{"compound": "α-Zn3V2O8", "method": "a search for hops corrected in HSE06 (with a learned potential, which alone relaxed some or all structures)", "migration barrier for interstitial H in all three directions, by HSE06 [eV]": 0.791}
{"compound": "YSc(BO3)2", "space_group": "R-3", "system": "ion: H, by: interstitial, directions: 3", "method": "a search for hops corrected in HSE06 (with a learned potential, which alone relaxed some or all structures)", "migration barrier for interstitial H in all three directions, by HSE06 [eV]": 1.05}
{"compound": "Fe2BP3O12", "space_group": "P63/m", "method": "a search for hops corrected in HSE06 (with a learned potential, which alone relaxed some or all structures)", "migration barrier for interstitial H in all three directions, by HSE06 [eV]": 0.54}
{"compound": "MgCrTi(PO4)3", "space_group": "R3c", "system": "ion: H, by: interstitial, directions: 3", "method": "a search for hops corrected in HSE06 (with a learned potential, which alone relaxed some or all structures)", "migration barrier for interstitial H in all three directions, by HSE06 [eV]": 0.998}
{"compound": "SmVO4", "space_group": "I41/a", "system": "ion: H, by: interstitial, directions: 3", "method": "a search for hops corrected in HSE06 (with a learned potential, which alone relaxed some or all structures)", "migration barrier for interstitial H in all three directions, by HSE06 [eV]": 0.593}
{"compound": "YAl3O6", "space_group": "C2/c", "method": "a search for hops corrected in HSE06 (with a learned potential, which alone relaxed some or all structures)", "migration barrier for interstitial H in all three directions, by HSE06 [eV]": 1.464}
{"compound": "AlVO3", "space_group": "R-3", "method": "HSE06 (on a learned potential's structures, which DFT didn't relax again where its forces were small, with any size correction from that potential's own relaxations, and in HSE06's lattice)", "migration barrier for interstitial H in all three directions, by HSE06 [eV]": 0.727}
{"compound": "Gd3AlO6", "space_group": "Cmc21", "method": "a search for hops corrected in HSE06 (with a learned potential, which alone relaxed some or all structures)", "migration barrier for interstitial H in all three directions, by HSE06 [eV]": 0.711}
{"compound": "Sc3Al5O12", "space_group": "Ia-3d", "method": "a search for hops corrected in HSE06 (with a learned potential, which alone relaxed some or all structures)", "migration barrier for interstitial H in all three directions, by HSE06 [eV]": 0.712}
{"compound": "perovskite GdScO3", "method": "a search for hops corrected in HSE06 (with a learned potential, which alone relaxed some or all structures)", "migration barrier for interstitial H in all three directions, by HSE06 [eV]": 0.565}
{"compound": "V3MoO6", "space_group": "R3", "method": "a search for hops corrected in HSE06 (with a learned potential, which alone relaxed some or all structures)", "migration barrier for interstitial H in all three directions, by HSE06 [eV]": 0.678}
{"compound": "scheelite-type KIO4", "method": "HSE06 (on a learned potential's structures, which DFT didn't relax again where its forces were small, with any size correction from that potential's own relaxations, and in HSE06's lattice)", "migration barrier for interstitial H in all three directions, by HSE06 [eV]": 0.431}
{"compound": "palmierite-type Sr3V2O8", "method": "a search for hops corrected in HSE06 (with a learned potential, which alone relaxed some or all structures)", "migration barrier for interstitial H in all three directions, by HSE06 [eV]": 0.417}
{"compound": "TiO2-II", "space_group": "Pbcn", "method": "a search for hops corrected in HSE06 (with a learned potential, which alone relaxed some or all structures)", "migration barrier for interstitial H in all three directions, by HSE06 [eV]": 1.228}
{"compound": "Sm3Ga5O12", "space_group": "Ia-3d", "method": "a search for hops corrected in HSE06 (with a learned potential, which alone relaxed some or all structures)", "migration barrier for interstitial H in all three directions, by HSE06 [eV]": 0.42}
{"compound": "NaPO3", "space_group": "P-1", "system": "ion: H, by: interstitial, directions: 3", "method": "a search for hops corrected in HSE06 (with a learned potential, which alone relaxed some or all structures)", "remark": "here with no correction for the supercell's size", "migration barrier for interstitial H in all three directions, by HSE06 [eV]": 0.581}